Calculated properties

According to PBEsol on r2SCAN+rVV10 geometries, (001)-oriented polar orthorhombic Hf₀.₅Zr₀.₅O₂ (space group Pca2_1) between short-circuited (110)-oriented molybdenum electrodes (8 cation planes thick, ordered alloy, bcc Mo strained to fit the film, abrupt single-domain model, polarization counted from cubic fluorite, with 1/2 O removed and 1/2 F added for each outermost cation at its top interface, polarized away from the top interface) (remark: not checked against measurements) has an out-of-plane electric field in the film (negative if it opposes the polarization) of 0.2 MV/cm.
At the LDA level, wurtzite-type AlN with indium substituted on 16.7% and lanthanum on 16.7% of the cation sites (fully relaxed, single Al₃₂In₈La₈N₄₈ SQS, single domain) (remark: not checked against measurements) shows a piezoelectric constant e33 of 1.34 C/m², a piezoelectric constant e31 of -0.64 C/m², a piezoelectric constant e15 of -0.56 C/m² and a piezoelectric constant e31,f of a clamped film of -1.13 C/m².
According to B3LYP-D4/C-PCM, the second intermediate in the aqueous cleavage of the Si-N bond of Si(CH3)2(NH2)-NHSiH3 (a cluster model of SiCN) by H2F3⁻ (3 further explicit waters, etchant at 1 mol/L, associative path; at this point: adduct) has a Si-N distance (bond to the leaving group) of 1.862 Å, a Si-F distance (new bond) of 1.746 Å and an angle between the new bond and the bond to the leaving group of 87 degrees.
At the rev-vdW-DF2 level, the elementary step AlBrCl* → AlBr* + Cl* on D0₂₃-type ZrAl₃(110) with Al termination (remark: this method missed its lab check) shows an activation barrier from the adsorbed reactant of 0.29 eV.
According to r²SCAN, the Va_{Al}–Va_{O} center in rhombohedral LaAlO₃ (in the q = -3 charge state) (remark: the vacancy's electrons may be shared out unevenly) has a Bader charge of O (mean over 2 atoms 3.4 Å from the defect's centre) of -1.58 e, a Bader charge of O (mean over 2 atoms 3.5 Å from the defect's centre) of -1.58 e and a Bader charge of La (mean over 2 atoms 3.7 Å from the defect's centre) of 2.13 e.
At the PBEsol + harmonic transition-state theory on rescaled r2SCAN geometries and vibrations level, B migration by the interstitial mechanism in ZrSi2 [Cmcm] (at rest B takes a site of Si and pushes that atom out, in the slowest direction, along [010]) (remark: not checked against measurements; one saddle of the network is mostly a move of host atoms, with an assumed prefactor; an unconverged hop may be higher; most of the impurity would be trapped at vacancies, so a measured diffusivity would be lower) shows a log10 of the diffusivity in m²/s (100 °C) of -23.4, a log10 of the diffusivity in m²/s (400 °C) of -15.7, a log10 of the diffusivity in m²/s (800 °C) of -12.1, an activation energy of diffusion (Arrhenius slope at 400 °C) of 1.28 eV and a log10 of the diffusion prefactor D0 in m²/s (400 °C) of -6.1.
According to HSE06, Ga_As near the Al₂O₃/In₀.₅Ga₀.₅As(110) interface (site 5.1 Å inside In₀.₅Ga₀.₅As from interface 1, where the upper (110) face of In₀.₅Ga₀.₅As meets Al₂O₃, with 2 Ga and 2 In nearest neighbours) (remark: one site in one model; one charge is only metastable; this method missed its lab check) has a transition level above valence band of In0.5Ga0.5As (+2/+1) of -0.27 eV, a transition level below conduction band of In0.5Ga0.5As (+2/+1) of 0.79 eV, a transition level above valence band of amorphous Al2O3 (+2/+1) of 3.78 eV, a transition level below conduction band of amorphous Al2O3 (+2/+1) of 1.66 eV, a transition level above valence band of In0.5Ga0.5As (+1/0) of -0.10 eV and a transition level below conduction band of In0.5Ga0.5As (+1/0) of 0.62 eV.
At the G0W0@ωB97X-D3(BJ)//ωB97X-D3(BJ) level, gaseous PCl2(NEt2) (name: dichloro(diethylamino)phosphine) (remark: not checked against measurements) shows a binding energy of occupied level 22 (counted from the highest, with levels of like energy grouped) of 29.0 eV.
According to r2SCAN+rVV10, a free-standing (101) film of 6 cation layers cut from tetragonal (P42/nmc) ZrO2 (indexed on a 3.6 × 3.6 × 5.2 Å cell, bare, doped with 2 Sc for Zr and 1 O vacancy per 45 Å² cell, dopants in the outermost cation layer) (remark: not checked against measurements) has a mean change on doping in the bond vectors of cation layer 1 (counted from the face near the dopants) of 0.48 Å, a mean change on doping in the bond vectors of cation layer 2 (counted from the face near the dopants) of 0.23 Å, a mean change on doping in the bond vectors of cation layer 3 (counted from the face near the dopants) of 0.06 Å, a mean change on doping in the bond vectors of cation layer 4 (counted from the face near the dopants) of 0.02 Å, a mean change on doping in the bond vectors of cation layer 5 (counted from the face near the dopants) of 0.01 Å and a mean change on doping in the bond vectors of cation layer 6 (counted from the face near the dopants) of 0.01 Å.
According to RPBE ΔSCF on r2SCAN+rVV10 geometries, a surface W atom (bonded to 10 W, and to N of the adsorbate; 0.2 Å above the adsorbate-free surface's top heavy atom; one of 3 alike) beside intact adsorbed Hf(NEtMe)4 on clean W(110) (coverage 0.67 × 10¹⁴ cm⁻²) (remark: its lab check passed, but had no case like this) has a core-level W 4f7/2 binding energy (from the Fermi level, calibrated to one measured line) of 31.29 eV and a core-level W 4f7/2 binding-energy shift (relative to the substrate's own line) of -0.10 eV.
According to HSE06, Ga on Si's site next to interstitial Mn in diamond cubic Si [Fd-3m] (charge 0, spin 2, about Cs symmetry, nucleus: Si with 4 Si at 2.33 to 2.42 Å and 1 Mn at 2.49 Å, 2.49 Å from the atom with the most spin, mean of 2 alike) (remark: the isotropic part lacks core polarization) has a principal ²⁹Si hyperfine value (smallest in size) of 5.61 MHz, a principal ²⁹Si hyperfine value (middle in size) of 5.76 MHz and a principal ²⁹Si hyperfine value (largest in size) of 8.77 MHz.
At the optB86b-vdW on r2SCAN geometries level, In on C's site in W2C [P-31m] (the lowest of the inequivalent sites) (remark: not checked against measurements) shows a solution energy (against bulk In and diamond) of 7.34 eV.
At the RPBE//r2SCAN+rVV10 level, the reaction Mg(C5H5)2(g) → MgC5H5* + C5H5* (dissociative adsorption; MgC5H5 goes to the N atom and C5H5 to the Ga atom) at two top atoms that face each other across a trough (bare Ga and bare N) on clean GaN (101̄0) (periodic surface cell, 1.32 nm²) (remark: r2SCAN+rVV10 missed its lab check on barriers; a higher saddle may lie on the way; a lower path may exist; crowded by its periodic images; the saddle covers only a later part of the step; the saddle covers only part of the step) shows a reverse barrier of 0.04 eV.
According to r2SCAN ΔSCF on r2SCAN+rVV10 geometries, a C atom (bonded to 3 H and O) of intact adsorbed MeOH on unterminated 4H-SiC(112̄0) surface (coverage 0.93 × 10¹⁴ cm⁻²) (remark: not checked against measurements; at best metastable, as a reacted form is lower) has an initial-state part of the C 1s shift (relative to C bonded to 3 H and O in gaseous MeOH) of 1.61 eV.
According to ωB97X-D3(BJ), the WOCl₃I + HI → WOCl₂I₂ + HCl protolysis transition state in the gas phase (along the singlet reaction coordinate) has a magnitude of the imaginary frequency of 412 cm-1 and a total Hirshfeld charge on the first reactant's atoms of -0.16 e.
According to LC-ωPBE-D3(BJ)/SMD//B3LYP-D4, the aqueous cleavage of the Si-N bond of Si(NH2)2(OH)-NHSiH3 (a cluster model of silicon nitride) by acid hydrolysis with H3O⁺ (2 further explicit waters, etchant at 1 mol/L, associative path) (remark: this method missed its lab check) has a Gibbs energy of the fourth transition state relative to the separated reactants (2 H transfers, 25 °C) of -26.6 kJ/mol, a Gibbs energy of the fourth intermediate relative to the separated reactants (adduct, 25 °C) of -92.2 kJ/mol, a Gibbs energy of the fifth transition state relative to the separated reactants (Si-N breaks, 25 °C) of -69.6 kJ/mol and a Gibbs energy of the product complex relative to the separated reactants (25 °C) of -123.8 kJ/mol.
According to RPBE, an added Cl atom in CoSi₂ [Fm3̄m] (kick-out configuration on an Co site) (remark: not checked against measurements; probably only metastable against splitting into two defects) has a formation energy relative to that of Cl's most stable site (extreme Co-rich limit, where a native defect costs no energy) of 0.56 eV, a formation energy relative to that of Cl's most stable site (extreme Si-rich limit, where a native defect costs no energy) of 1.20 eV and a formation energy relative to that of Cl's most stable site (chemical potentials midway between their two extremes) of 0.75 eV.
According to LDA on r2SCAN+rVV10 geometries, a tetragonal P4mm PbTiO₃(001) ferroelectric capacitor with Pt(001) electrodes under short-circuit boundary conditions (17 cation planes, PbO-terminated, fcc Pt strained to the film, abrupt single-domain model, Ba in place of all the outermost cations at the top interface, polarized toward the top interface) (remark: not checked against measurements; carriers spilled into the film in r2SCAN+rVV10, so barriers and fields reflect a pinned band edge, not the interface) has an out-of-plane electric field in the film (negative if it opposes the polarization) of -3.5 MV/cm.
At the r2SCAN+rVV10 level, polar o-HfO₂ co-doped with cation-site La (12.5%) and anion-site F (6.25%) (fully relaxed (zero stress), one Hf₂₈La₄O₆₀F₄ SQS realization, single ferroelectric domain, Voigt axes 1 ∥ long lattice vector and 3 ∥ P counted from fluorite) (remark: not checked against measurements) shows a piezoelectric constant e33 of -1.11 C/m², a piezoelectric constant e31 of -1.46 C/m², a piezoelectric constant e32 of -1.11 C/m², a piezoelectric constant e15 of -0.18 C/m² and a piezoelectric constant e24 of 0.57 C/m².
According to TASK on r2SCAN geometries, InSb (F-43m) with Bi on 1.56% of the Sb sites (2.3×10²⁰ cm⁻³) (periodic array of neutral dopants, at the undoped r2SCAN+rVV10 lattice, no spin-orbit coupling) (remark: not checked against measurements) has a shift of the valence band edge on doping (aligned at the host's cores) of 0.009 eV, a spectral weight kept by the valence band edge of 100 %, a share of the valence band edge on Bi of 1.5 %, a shift of the conduction band edge on doping (aligned at the host's cores) of -0.015 eV, a spectral weight kept by the conduction band edge of 100 % and a share of the conduction band edge on Bi of 0.9 %.
At the r2SCAN on HSE06 geometries level, the C_{O}–Sc_{Hf} center in ordered Hf₀.₅Zr₀.₅O₂ [Pc] (polar orthorhombic phase, Hf and Zr in alternate (001) planes, charge +2, spin 1/2, on the O site with 1 Hf and 2 Zr at a mean 2.11 Å, about C1 symmetry, nucleus: Zr with 6 O at 2.02 to 2.35 Å and 1 C at 2.22 Å, 2.22 Å from the atom with the most spin) shows a quadrupole coupling eQVzz/h of ⁹¹Zr of 68.8 MHz and a net spin on the atom (in its Voronoi cell) of 0.101 electrons.
At the PBEsol on HSE06 geometries level, an Au_{Mg} center in rock-salt MgO (charge 0, spin 1/2, about D4h symmetry, nucleus: Mg with 6 O at 1.93 to 2.13 Å, 4.3 Å from the atom with the most spin, mean of 2 alike) (remark: the isotropic part lacks core polarization) shows an isotropic ²⁵Mg hyperfine coupling a of 0.50 MHz and an axial ²⁵Mg hyperfine coupling b (A∥ = a + 2b) of -0.01 MHz.
According to harmonic transition-state theory on r2SCAN+rVV10//rev-vdW-DF2, the reaction MoBr4* → MoBr3* + Br* on Si-terminated tetragonal MoSi2(112) precovered with 16.9 Si per nm² (1.24 nm² cell) (remark: the same calculation in rev-vdW-DF2 missed its lab check on clean surfaces' barriers; the layer has a lower arrangement that the search missed; the saddle has no imaginary mode on a rigid slab; the surface itself rearranges; counts from the reactant's rearranged layer; may be too fast, as any rise to the separated fragments isn't counted) has a log10 of the reaction probability per collision from the gas (300 °C) of 0.0.
According to LDA on r2SCAN+rVV10 geometries, a free-standing HfO₂ slab (parent phase: monoclinic P21/c, orientation: (1̄11), cation layers: 6) (with 2 H2O taken up on each face, doped with 1 Si for Hf per 44 Å² cell, dopants in the outermost cation layer) (remark: not checked against measurements; includes a lasting rearrangement of the host; sensitive to the arrangement of H) has a change on doping in the vacuum-level step (face near the dopants minus far face) of 0.79 eV.